Calculated properties

Q: What does r2SCAN give for Al3GaSc2 (Fmmm)?
A: The mean Bader basin volume (Sc) is 12.2 Å³, the mean Bader basin volume (Ga) is 26.5 Å³ and the mean Bader basin volume (Al) is 19.0 Å³.

Task: estimate the r2SCAN result for Ni9MnV2 (P4/mmm).
Answer: mean Bader basin volume (V) 9.0 Å³, mean Bader basin volume (Mn) 10.2 Å³ and mean Bader basin volume (Ni) 11.5 Å³

Q: What does r2SCAN give for Ga4ZnPt3Ca2 (P-4m2)?
A: The mean Bader basin volume (Ca) is 13.7 Å³, the mean Bader basin volume (Pt) is 26.9 Å³, the mean Bader basin volume (Zn) is 16.1 Å³ and the mean Bader basin volume (Ga) is 15.8 Å³.

Task: estimate the r²SCAN+U result for MoZrCa2O6 (P2_1/c).
Answer: mean Bader basin volume (Ca) 11.7 Å³, mean Bader basin volume (Zr) 9.9 Å³, mean Bader basin volume (Mo) 10.5 Å³ and mean Bader basin volume (O) 13.5 Å³